Formula	Case	Method	Remark	Result
amorphous phase of In-Ga-Zn-O with 1:3:6 cation stoichiometry	O atom (bonded to 1 Ga and 2 Zn; to 1 Ga and 3 Zn without the defect; 1.94 Å from the defect) at interstitial H (charge +1; as a hydroxyl; nearest metals Ga at 2.4 Å, Zn at 2.6 Å, Zn at 2.6 Å, Ga at 2.8 Å and Zn at 3.1 Å)	LAK on r2SCAN geometries	such values missed their lab check; a learned potential made the glass	quadrupole coupling C_Q of ¹⁷O 4.46 MHz
amorphous phase of In-Ga-Zn-O with 2:1:1 cation stoichiometry	O atom (bonded to 1 In, 1 Ga and 1 Zn; 3.53 Å from the defect) at an O vacancy with one H 3.7 Å away (charge -1; as H on metal; the missing O was bonded to 1 In, 1 Ga and 1 Zn; the metals nearest to the vacant site are In at 2.2 Å, In at 2.6 Å, Ga at 3.3 Å, Zn at 3.6 Å and Ga at 3.8 Å)	LAK on r2SCAN geometries	such values missed their lab check; a learned potential made the glass; it may ionize in a larger cell; metals trap two of the electrons, and in HSE06 such forms are almost never as stable as charge +1; includes a lasting rearrangement of the glass	quadrupole coupling C_Q of ¹⁷O 3.96 MHz
amorphous Ga-Zn oxide (Ga:Zn = 1:2)	O atom (bonded to 1 Ga and 2 Zn; 3.03 Å from the defect) at interstitial H (charge -1; as H on metal; nearest metals Ga at 1.6 Å, Ga at 2.4 Å, Zn at 3.0 Å, Zn at 3.2 Å and Zn at 3.3 Å)	r2SCAN meta-GGA	such values missed their lab check; a learned potential made the glass; usually not the lowest form at this charge; includes a lasting rearrangement of the glass	quadrupole coupling C_Q of ¹⁷O 4.55 MHz; field-gradient asymmetry η 0.81
amorphous phase of In-Ga-Zn-O with 2:1:3 cation stoichiometry	O atom (bonded to 1 In and 3 Zn; 3.45 Å from the defect) at interstitial H (charge +1; as a hydroxyl; nearest metals Ga at 2.4 Å, In at 2.5 Å, Zn at 2.6 Å, Zn at 2.7 Å and In at 3.2 Å)	LAK on r2SCAN geometries	such values missed their lab check; a learned potential made the glass; includes a lasting rearrangement of the glass	quadrupole coupling C_Q of ¹⁷O 2.75 MHz
amorphous In-Ga-Zn oxide (In:Ga:Zn = 1:4:1)	O atom (bonded to 1 In and 2 Ga at 1.82 to 2.17 Å), defect-free, quenched sample 3	HSE06 on r2SCAN geometries	such values missed their lab check; a learned potential made the glass	quadrupole coupling C_Q of ¹⁷O 4.53 MHz
amorphous In-Ga mixed oxide with a molar In-to-Ga ratio of 2:1	O atom (bonded to 3 In; 3.31 Å from the defect) at an O vacancy (charge +2; the missing O was bonded to 1 In and 2 Ga; nearest metals Ga at 2.6 Å, In at 2.7 Å, In at 2.9 Å, Ga at 2.9 Å and Ga at 3.5 Å)	HSE06 on r2SCAN geometries	such values missed their lab check; a learned potential made the glass; includes a lasting rearrangement of the glass	quadrupole coupling C_Q of ¹⁷O 5.48 MHz
amorphous In-Ga-Zn oxide (In:Ga:Zn = 5:1:3)	O atom (bonded to 2 Ga and 1 Zn at 1.89 to 2.03 Å), defect-free, quenched sample 5	r2SCAN meta-GGA	such values missed their lab check; a learned potential made the glass	quadrupole coupling C_Q of ¹⁷O 3.38 MHz; field-gradient asymmetry η 0.55
amorphous Ga-Zn mixed oxide with a molar Ga-to-Zn ratio of 5:1	O atom (bonded to 3 Ga and 1 Zn; 2.40 Å from the defect) at an O vacancy (charge +2; the missing O was bonded to 2 Ga and 1 Zn; nearest metals Ga at 2.0 Å, Ga at 2.1 Å, Zn at 2.5 Å, Ga at 3.6 Å and Zn at 3.7 Å)	LAK on r2SCAN geometries	such values missed their lab check; a learned potential made the glass	quadrupole coupling C_Q of ¹⁷O -1.57 MHz
amorphous In-Ga mixed oxide with a molar In-to-Ga ratio of 1:2	O atom (bonded to 1 In and 2 Ga; 3.15 Å from the defect) at an O vacancy (charge +2; the missing O was bonded to 1 In and 2 Ga; nearest metals In at 2.1 Å, Ga at 2.2 Å, Ga at 2.4 Å, Ga at 3.0 Å and Ga at 3.7 Å)	LAK on r2SCAN geometries	such values missed their lab check; a learned potential made the glass; includes a lasting rearrangement of the glass	quadrupole coupling C_Q of ¹⁷O 4.58 MHz
amorphous InGaZnO4 (cooled at 270 K/ps)	O atom (bonded to 2 In and 2 Zn; 2.72 Å from the defect) at an O vacancy with one H 4.0 Å away (charge +1; as H on metal; the missing O was bonded to 1 In and 2 Zn; the metals nearest to the vacant site are Zn at 1.8 Å, In at 2.2 Å, Zn at 2.3 Å, In at 2.8 Å and Ga at 3.1 Å)	LAK on r2SCAN geometries	such values missed their lab check; a learned potential made the glass; includes a lasting rearrangement of the glass; the sign means little, as η is near 1	quadrupole coupling C_Q of ¹⁷O -2.21 MHz
amorphous In-Zn oxide (In:Zn = 1:5)	O atom (bonded to 1 In and 3 Zn; 3.15 Å from the defect) at an O vacancy with one H 2.6 Å away (charge +1; as H on metal; the missing O was bonded to 1 In and 3 Zn; the metals nearest to the vacant site are Zn at 2.4 Å, Zn at 2.6 Å, Zn at 2.7 Å, In at 2.9 Å and Zn at 3.1 Å)	LAK on r2SCAN geometries	such values missed their lab check; a learned potential made the glass; includes a lasting rearrangement of the glass	quadrupole coupling C_Q of ¹⁷O -2.02 MHz
amorphous In-Zn oxide (In:Zn = 5:1)	O atom (bonded to 4 In at 2.10 to 2.34 Å), defect-free, quenched sample 6	r2SCAN meta-GGA	such values missed their lab check; a learned potential made the glass	quadrupole coupling C_Q of ¹⁷O -2.13 MHz; field-gradient asymmetry η 0.76